Computed values

Q: What does r2SCAN+rVV10 on r2SCAN geometries give for one impact of a neutral 50 eV Ar atom on rearranged form of amorphous Si3N4 with F and NH (incident at 75° from the normal, on a line that passes 0.80 Å from H 0.7 Å above the top and 1.53 Å from N at the top, slab at 0 K) (remark: not checked against measurements; a longer run might end differently; one trajectory, not a mean; a learned potential made the glass)?
A: The total-energy difference, final state (relaxed slab, departed species at rest) minus initial state (undisturbed slab, free projectile) is 2.81 eV.

Task: estimate the r2SCAN+rVV10 result for the reaction Si-Si + H2 → Si-H + H-Si of one molecule with one Si-Si bond in silicon-rich hydrogenated amorphous silicon nitride (SiN:H) with 13% H (modelled as Si52N56H16) (at one 2.37 Å bond picked for a low product, with the attacked Si bonded to 3 N and 1 Si, and the leaving Si to 3 N and 1 Si at angles of 98°, 98° and 117° to the bond) (remark: barely checked against measurements; the glass is a bond-switching model; probably about 0.2 eV too low, to judge by coupled cluster on molecules; the highest of 2 saddles).
Answer: transition-state energy relative to the gas-phase molecule and pristine glass 3.09 eV and E_a (from the molecule's lowest state next to the bond) 3.16 eV

Task: estimate the harmonic transition-state theory on rev-vdW-DF2 result for the reaction Al(N(CH3)2)2(dmap)* → Al(N(CH3)2)(dmap)* + N(CH3)2* on Al/Cu-terminated η2-CuAl(001) (axes b < c < a) (dmap: 1-dimethylamino-2-propoxide) (remark: this method missed its lab check on barriers).
Answer: log10(k_1/s⁻¹), forward step, T = 200 °C 1.0, log10(k_1/s⁻¹), forward step, T = 300 °C 3.4, log10(k_1/s⁻¹), forward step, T = 400 °C 5.0, lg(k_rev/s⁻¹) at 300 °C, site-normalised, unit coverages 3.1 and log10 of the reaction probability per incident gas molecule at 300 °C 0.0

Q: What does HISS give for Pt_Si in the vicinity of the SiO2/Si(001) interface (3.6 Å on the silicon side of interface no. 1) (remark: one site in one model; shallow levels aren't counted)?
A: The q(E_F = E_VBM), Si is 1 e and the stable defect charge at the n-type limit of the Si gap (E_F = E_CBM) is -1 e.

Q: What does r²SCAN give for Na_Zn–Cu_Zn in wurtzite zinc monoxide (space group P63mc, hexagonal) (lowest-energy configuration for each charge state) (remark: not checked against measurements)?
A: The defect relaxation volume in charge state -1 at E_F = E_VBM is 3.5 Å³, the V_rel (q = -1, E_F = CBM) is 1.8 Å³, the gradient of formation energy against tensile biaxial strain, (001) plane, charge -1, p-type limit (E_F at VBM) is -30 meV/%, the minimum ∂E_form/∂ε over orientations, uniaxial tension along [100] with lateral relaxation, charge state -1, Fermi level at E_v is -18 meV/% and the formation energy change per unit tensile strain under [100] uniaxial stress, highest value over orientations, q = -1, E_F at the valence band maximum is -3 meV/%.

Task: estimate the RPBE + defect scattering theory result for V_Zr–C_i in tetragonal zirconium trialuminide (space group I4/mmm, tetragonal) (D0₂₃ structure) (remark: not checked against measurements; another form has nearly the same energy).
Answer: Tr(Δρ_0)/(3c) (c → 0) 38.7 μΩ cm per at.%

Q: What does HSE06 on r2SCAN geometries give for an H atom (of a hydroxyl; nearest O at 0.972 and 2.14 Å; its O has In at 2.12 Å (which has 6 O), In at 2.12 Å (5 O), In at 2.64 Å (6 O); H at 1.87 Å) at two interstitial H from a split H2 (charge 0; as one H on metal and a hydroxyl; the metals nearest to either H are In at 1.8 Å, Ga at 2.3 Å, In at 2.7 Å, In at 2.7 Å and In at 2.8 Å) in amorphous In-Ga mixed oxide with a molar In-to-Ga ratio of 1:1 (remark: such values missed their lab check, which had only other elements; a learned potential made the glass)?
A: The ²H NMR quadrupolar coupling parameter C_Q is 0.277 MHz and the EFG asymmetry parameter η is 0.07.

Q: What does RPBE-D3//r2SCAN+rVV10 give for SiH2(NEt2)2 adsorbed on chlorinated rutile TiO2(110), with 2.6 terminal Cl and 2.6 bridging Cl per nm² (coverage 0.44 per nm², reacted: its Si on 1 O, rearranged, and in the adsorbate 1 Si-H bond opened and 1 N-H bond formed) (remark: not checked against measurements; depends on the slab's thickness; other products may be lower)?
A: The reactive adsorption energy E_ads vs. gas-phase adsorbate (more negative = stronger binding) is -2.77 eV.

Q: What does r²SCAN give for an O atom (bonded to 2 Ga and 1 Zn; 2.59 Å from the defect) at interstitial H (charge -1; as H on metal; nearest metals Ga at 1.6 Å, Zn at 2.1 Å, Ga at 2.3 Å, Ga at 2.9 Å and Ga at 3.1 Å) in amorphous Ga-Zn mixed oxide with a molar Ga-to-Zn ratio of 2:1 (remark: such values missed their lab check; a learned potential made the glass; usually not the lowest form at this charge; includes a lasting rearrangement of the glass)?
A: The C_Q (e²qQ/h) of ¹⁷O is 3.39 MHz and the EFG asymmetry parameter η is 0.85.

Q: What does G0W0@r2SCAN + r2SCAN relaxation energies give for the point defect Ag_i in monoclinic ordered Sc0.125Al0.875N (space group Cm, monoclinic) (ordered alloy) (remark: a lower state may be missing; less sure for a partly filled d or f shell; the carriers may be the host's own; a charge may not be stable; the host's gap may be too narrow; not converged with the cell's size; not checked against measurements)?
A: The (+2/+1) double donor level above the valence band is 0.06 eV.

Task: estimate the LDA result for a periodic (111) heterostructure of alternating B1-phase MgO and CaO layers ((m, n) = (2, 2) cation planes, stress σ = 0, SG R-3m, pc axes a ≤ b ≤ c) (remark: not checked against measurements).
Answer: unit-cell dimension a 4.446 Å, lattice constant b 4.446 Å, lattice parameter c 4.446 Å, V per formula unit 21.98 Å³ and maximum angular distortion of the unit cell from 90° 0.1 degrees

Task: estimate the ωB97X-D3(BJ) result for the product complex of the gas-phase ligand exchange MoH2(EtCp)2 + SiH2Cl2 → MoH(EtCp)2Cl + SiH3Cl (spin-zero state).
Answer: distance between the Si and H atoms that become bonded in the reaction 1.47 Å and silicon-hydrogen bond order from Mayer analysis for the bond that the reaction forms 0.93